We ran PBEsol on BaInGa2Ge (space group Imm2) and found that its volume is 23.9 A^3/atom.

When Mn3FeAl4 (space group P4/mmm) (+3% (110) biaxial strain) is calculated with SevenNet-0 (machine-learned potential), the min. optical phonon freq. at Γ (imag. as negative) is 93.66 1/cm.

We ran r2SCAN on CsKIn2Pb2 (space group P4mm) (under +1.12% shear between [100] and [001]) and found that its strain-induced change in total energy is 0.077 meV/atom and its shear stress is 0.057 GPa.

We ran r2SCAN on Sc3GaN4 (space group I4/mmm) (P = 5 GPa) and found that its volume is 10.8 A^3/atom.

We ran HSE06 on RhSn2 (space group Fm-3m) and found that its ΔEf is -0.54 eV per atom.

We ran evGW0@r2SCAN on CdZn3Se2Te2 (space group P3m1) and found that its computed lowest direct bandgap is 1.081 eV.

We ran TPSS on V2CuCS2 (space group P3m1) and found that its volume is 12.8 A^3/atom.

When Ga2SbSe (space group R-3m) is calculated with PET-OMat-S (machine-learned potential), the volume is 22.9 A^3/atom.

We ran HSE06 on GeSi5C2 (space group Pmm2) and found that its min. optical phonon freq. at Γ (imag. as negative) is 103.1 1/cm.

We ran HSE06 on SrCaAg2Zn2Si4 (space group C222) and found that its electronic DOS in a window of about ±0.2 eV centered on the Fermi energy is 0.183 states/eV per atom.

When InGa2BPN3 (space group Cm) is calculated with MGGAC, the directionally averaged hole effective mass (harmonic mean) is 0.309 m_e.

We ran PBEsol+SOC on NiC2N2SeS (space group Cm) and found that its highest spin moment of any atom is 1.260 μB and its magnitude of the largest atomic orbital magnetic moment is 0.101 μB.